Calculated properties

Sr-deficient perovskite SrZrO3 with 1 Sr-site vacancy and 2 Sr-site Nd per 8 f.u., lowest arrangement found, stress-free, space group Pm, pseudocubic axes a ≤ b ≤ c | PBEsol on r2SCAN+rVV10 geometries (remark: not checked against measurements) | average BEC of Zr along a 5.70 e | mean Born charge of zirconium in the b direction 5.85 e | mean zirconium Born dynamical charge along c 5.93 e | average BEC of O along a -2.75 e | mean Born charge of oxygen in the b direction -2.77 e | mean oxygen Born dynamical charge along c -2.83 e